Task: estimate the r²SCAN result for monoclinic Np3Rb2Te6 (C2/m).
Answer: minimal coincident interface area with diamond(001) within 2% mismatch 196 Å²

Task: estimate the HSE06 + spin-orbit coupling result for ZnSe/Zn0.8125Cd0.1875S0.0625Se0.9375 on ZnSe(110).
Answer: electron barrier from ZnSe into Zn0.8125Cd0.1875S0.0625Se0.9375 -0.157 eV, hole barrier from ZnSe into Zn0.8125Cd0.1875S0.0625Se0.9375 -0.0461 eV, calculated energy gap of ZnSe 2.32 eV and calculated energy gap of Zn0.8125Cd0.1875S0.0625Se0.9375 2.12 eV

Task: estimate the r²SCAN result for La on InP(001).
Answer: interface energy -4.19 J/m2

Task: estimate the r2SCAN+rVV10 with HSE06 band edges result for R-3c TeO3(10-11) on C2/m HgCdO2(11-1).
Answer: hole barrier from TeO3 into HgCdO2 -2.09 eV and electron barrier from HgCdO2 into TeO3 -0.794 eV

Q: What does r²SCAN give for the (100) surface of tetragonal ZnMgSe2 (I-42d)?
A: The surface formation energy is 0.67 J/m2.

Q: What does r2SCAN+rVV10 give for a bilayer with SnS on top of BiTeI (remark: unreliable, as it has next to no gap)?
A: The binding energy Eb is 14.0 meV/Å², the interlayer spacing is 3.51 Å and the interfacial dipole is -0.0121 eV.

Q: What does r2SCAN+rVV10 give for C2/m NbAs2(001) on P63/mmc MoS2(0001) (remark: this method failed a lab check: work of separation)?
A: The work of separation is 1.06 J/m2.

Q: What does r²SCAN give for the AgY–a-HfO2 interface (remark: a learned potential made the glass)?
A: The electrode work function (WF) after interface cleavage is 3.05 eV and the W_sep (unrelaxed) is 3.11 J/m2.

Task: estimate the r²SCAN result for orthorhombic CdFe2Tm6 (Immm).
Answer: D_calc 9.39 g/cm^3, ΔE vs. competing phases 29 meV per atom and density of states at the Fermi level 0.91 per eV per atom

Q: What does r2SCAN+rVV10 with HSE06 band edges give for R3m GeTe(11-20) on P-31m InSiTe3(0001)?
A: The hole barrier from GeTe into InSiTe3 is 0.635 eV and the electron barrier from InSiTe3 into GeTe is 0.467 eV.

Task: estimate the r2SCAN+rVV10 result for antifluorite Mg2Si(110) on zinc-blende ZnTe(110).
Answer: work of separation 1.31 J/m2, closest atomic contact across the interface 2.42 Å and interfacial dipole -0.435 eV

Task: estimate the r2SCAN+rVV10 with HSE06 band edges result for orthorhombic SrHfO3(010)/orthorhombic SrSnO3(010).
Answer: hole barrier from SrHfO3 into SrSnO3 0.0409 eV and electron barrier from SrSnO3 into SrHfO3 2.21 eV

Q: What does r2SCAN+rVV10 with HSE06 band edges give for a bilayer with Ca(OH)2 on top of MoS2?
A: The electron barrier from MoS2 into Ca(OH)2 is 3.14 eV.

Q: What does r2SCAN+rVV10 give for monolayer GaS supported on TiN(100)?
A: The Wad (unrelaxed) is 0.719 J/m2, the interfacial spacing is 2.76 Å, the WF of the contact is 2.87 eV and the vacuum level shift on adding the 2D layer is 0.965 eV.

Q: What does r2SCAN+rVV10 give for hexagonal Re(10-10) on monoclinic ZnSiO3(100)?
A: The closest atomic contact across the interface is 2.23 Å and the interfacial dipole is 0.956 eV.

Q: What does r2SCAN+rVV10 give for fcc Ag(100) on cubic Y2O3(110)?
A: The closest atomic contact across the interface is 2.39 Å and the interfacial dipole is 1.64 eV.